DFT results

r2SCAN predicts that the (10-10) surface of Zn3S2Te [P63mc] (6.8 Å film) has an electron affinity (EA) of 3.83 eV.
PBEsol predicts that an Ag atom occupying an Au lattice site in L10 AuCu [P4/mmm, no. 123] (25% Ag substitution) has a density of electronic states g(E) within roughly 0.4 eV on either side of the Fermi level of 0.296 states/eV per atom.
r2SCAN predicts that tetragonal ScIrCoB2 [I-4m2, no. 119] has a density of electronic states g(E) within roughly 0.4 eV on either side of the Fermi level of 0.436 states/eV per atom.
PBEsol gives monoclinic Ge2Si5 [C2/m, no. 12] a cell volume per atom of 20.7 Å^3/atom.
HSE06 gives neutral Te on the P site in rhombohedral La2PTe [R3m, no. 160] (28 atoms per supercell) a density of electronic states g(E) within roughly 0.4 eV on either side of the Fermi level of 0.436 states/eV per atom.
HSE06 predicts that the (001) surface of BaTiO3 [P21/m] (18.9 Å film) has a surface energy per unit area of 0.38 J/m2.
PBEsol predicts that monoclinic Zr2TiRuN4 [P2_1/m, no. 11] has a density of electronic states g(E) within roughly 0.4 eV on either side of the Fermi level of 0.271 states/eV per atom.
mBEEF gives neutral In on the Mg site (next to 12 Mg) in monoclinic Mg7In [C2/m, no. 12] (In-rich limit, 32-atom supercell) (remark: doubtful: it includes the strain energy of another functional's geometry) a ΔE_f of -0.64 eV.
r²SCAN+rVV10 predicts that the tetragonal CoNi4 (001) surface [I4/m, no. 87] (3.5 Å thick film) has a net magnetic moment μ of 1.01 μB/atom.
LDA gives the neutral Te self-interstitial in triclinic Y6Sb2As3Te [P-1, no. 2] (36-atom supercell, elemental reference states) (remark: doubtful: it includes the strain energy of another functional's geometry) a ΔE_f of 1.92 eV.
PBEsol predicts that Cs2SrSn2S4 [C2/m] has a computed E_gap of 0.84 eV.
r2SCAN gives the monoclinic Ba2TaN3 (001) surface [C2/c, no. 15] (19.7 Å thick film) a computed smallest valence-to-conduction band gap at the same k-point of 2.254 eV.
LDA gives Ga substituting for Pb (site 2 of 4) in Pb4Cd2SnTe7 [Cm] (1 in 12) a computed HOMO-LUMO gap of 0.000 eV.
r2SCAN gives rhombohedral HgGaSbTe [R3m, no. 160] a formation energy per atom of -0.21 eV/atom.
r2SCAN predicts that a neutral N monovacancy in orthorhombic CaMn2NAs [Cmcm, no. 63] (30 atoms per supercell) (remark: doubtful) has a net magnetic moment of the simulation cell (spin only) of 0.001 μ_B and a largest atomic spin magnetic moment of 4.156 μ_B.
PBEsol predicts that a neutral Au monovacancy (next to 3 Au, 3 Ga, 3 In and 1 Sn) in monoclinic Au3InGaSn [P2_1/m, no. 11] (24-atom supercell, elemental reference states) has a ΔE_f of 0.93 eV.